Simulation summary

Calculations on the attack of aqueous F⁻, accompanied by NH4⁺, on SiO2 (modeled by the Si(OSiH3)2F-OSiH3 cluster) with rupture of the Si–O bond (associative route in 1 M pre-associated etchant with 3 extra explicit solvent waters, an alternative to the lowest-lying route located) with ωB97M-V/C-PCM//B3LYP-D4 (remark: this method missed its lab check) yield a largest free energy barrier at 25 °C measured from the reactants or any preceding minimum of 76.1 kJ/mol.
With LC-ωPBE-D3(BJ)/SMD//B3LYP-D4, we obtain for the cleavage of the Si–O bond of Si(OH)F2-OH by HF in the presence of H3O⁺ in water (3 more waters included explicitly, 1 mol dm⁻³ etchant with its components already associated, proceeds associatively) (remark: this method missed its lab check) a largest free energy barrier at 25 °C measured from the reactants or any preceding minimum of 52.2 kJ/mol and a log10 of the pseudo-first-order Eyring rate constant per bond in s⁻¹ at 25 °C and 1 mol/L preassociated etchant of 3.6.
Calculations on the aqueous cleavage of the Si-O bond of C8H24O4Si4 (SMILES C[Si]1(C)O[Si](C)(C)O[Si:1](C)(C)[O:2][Si](C)(C)O1, between its mapped atoms) by acid hydrolysis with H3O⁺ (associative attack at 1 molar etchant, with 3 more water molecules included explicitly) with r2SCAN-D4/SMD//B3LYP-D4 (remark: this method missed its lab check; probably too high, as the hydronium must stay beside the bond) yield a largest free energy barrier at 25 °C measured from the reactants or any preceding minimum of 99.7 kJ/mol and a base-10 logarithm of the per-bond Eyring rate in s⁻¹ at 25 °C and an etchant concentration of 1 mol L⁻¹ of -4.7.
With PBE0-D3(BJ)/SMD//B3LYP-D4, we obtain for the aqueous cleavage of the Si-N bond of Si(SiH3)(NH2)2-NHSiH3 (a cluster model of silicon-rich nitride) by HF (with 3 extra explicit solvent waters and 1 molar etchant, a second alternative (associative) to the lowest-lying pathway found) (remark: this method missed its lab check; ωB97M-V's Si-N barriers are far below those from measured etch rates) a largest free energy barrier at 25 °C measured from the reactants or any preceding minimum of 77.8 kJ/mol.
Calculations on Si–N bond cleavage by F⁻ in the silicon nitride cluster model Si(OH)3-NH2 in aqueous solution (microsolvated by 3 extra waters, 1 mol/L etchant, associative route, not the most favorable path found) with PBE0-D3(BJ)/SMD//B3LYP-D4 (remark: this method missed its lab check; ωB97M-V's Si-N barriers are far below those from measured etch rates) yield a largest free energy barrier at 25 °C measured from the reactants or any preceding minimum of 64.2 kJ/mol.
Calculations on the aqueous cleavage of the Si-N bond of Si(NH2)3-NHSiH3 (a cluster model of silicon nitride) by H3PO4 with H3O⁺ (3 further explicit waters, etchant at 1 mol/L, its parts already together, associative path) with ωB97M-V/C-PCM//B3LYP-D4 (remark: this method missed its lab check; probably overstates the barrier, as another protonated group would leave first; ωB97M-V's Si-N barriers are far below those from measured etch rates) yield a largest free energy barrier at 25 °C measured from the reactants or any preceding minimum of 32.8 kJ/mol and a log10 of the pseudo-first-order Eyring rate constant per bond in s⁻¹ at 25 °C and 1 mol/L preassociated etchant of 7.1.
With ωB97M-V/SMD//B3LYP-D4, we obtain for the oxidation of the Si–Ge bond in the SiGe cluster model SiH2(OH)-Ge(SiH3)3 by HO2⁻ in water (with 3 extra water molecules treated explicitly, 1 mol L⁻¹ etchant, oxidation via a multistep mechanism) (remark: this method missed its lab check; ωB97M-V's barriers for Ge and SiGe are far above those from measured etch rates) a largest free energy barrier at 25 °C measured from the reactants or any preceding minimum of 31.1 kJ/mol, a base-10 logarithm of the per-bond Eyring rate in s⁻¹ at 25 °C and an etchant concentration of 1 mol L⁻¹ of 7.3 and a decimal logarithm of the second-order Eyring rate coefficient per bond in dm³ mol⁻¹ s⁻¹ at 25 °C and infinite dilution of 9.1.
With ωB97M-V/SMD//B3LYP-D4, we obtain for the B-O bond-breaking step in wet etching of B2O3 (modeled by the B(OH)2-OB(OH)2 cluster) by liquid water (associative pathway in pure water, 3 extra explicit H2O) (remark: this method missed its lab check) a largest free energy barrier at 25 °C measured from the reactants or any preceding minimum of 49.0 kJ/mol and a log10 of the per-bond transition state theory rate in s⁻¹ at 25 °C in pure H2O of 4.2.
Calculations on the aqueous oxidation of the Ge-Ge bond of Ge(SiH3)2(OH)-GeH3 (a cluster model of SiGe) by HO2⁻ (3 further explicit waters, etchant at 1 mol/L, an alternative to the lowest path found, multistep oxidation) with LC-ωPBE-D3(BJ)/SMD//B3LYP-D4 (remark: this method missed its lab check; ωB97M-V's barriers for Ge and SiGe are far above those from measured etch rates) yield a largest free energy barrier at 25 °C measured from the reactants or any preceding minimum of 111.8 kJ/mol.
Calculations on the aqueous cleavage of the Ga-N bond of Ga(OH)2(H2O)-NHGa(OH)2(H2O) (a cluster model of GaN) by acid hydrolysis with H3O⁺ (3 further explicit waters, etchant at 1 mol/L, hydrolysis) with LC-ωPBE-D3(BJ)/SMD//B3LYP-D4 (remark: this method missed its lab check; the metal has fewer neighbors than in many solids, so may react far more easily than its film; the metal may hold too few waters; ωB97M-V's barriers on metals are below measured ones; forms with a further bridge, which can be much lower, were left out) yield a largest free energy barrier at 25 °C measured from the reactants or any preceding minimum of 66.2 kJ/mol and a base-10 logarithm of the per-bond Eyring rate in s⁻¹ at 25 °C and an etchant concentration of 1 mol L⁻¹ of 1.2.
Calculations on aqueous Ge-S scission with HCl as the etching species (GeH2(OH)-SGeH3 cluster for GeS2) (3 extra explicit H2O, [preassociated etchant] = 1 M, direct route, no adduct) with LC-ωPBE-D3(BJ)/SMD//B3LYP-D4 (remark: this method missed its lab check) yield a largest free energy barrier at 25 °C measured from the reactants or any preceding minimum of 60.3 kJ/mol and a log10 of the pseudo-first-order Eyring rate constant per bond in s⁻¹ at 25 °C and 1 mol/L preassociated etchant of 2.2.
With LC-ωPBE-D3(BJ)/SMD//B3LYP-D4, we obtain for Si–C scission (cluster: Si(OH)3-CH3, model for: low-k OSG, etchant: aq. NH2O⁻) (associative attack at 1 molar etchant, with 3 more water molecules included explicitly) (remark: this method missed its lab check; B3LYP-D4 and ωB97M-V disagree, so the saddle may be misplaced) a largest free energy barrier at 25 °C measured from the reactants or any preceding minimum of 145.6 kJ/mol and a base-10 logarithm of the per-bond Eyring rate in s⁻¹ at 25 °C and an etchant concentration of 1 mol L⁻¹ of -12.7.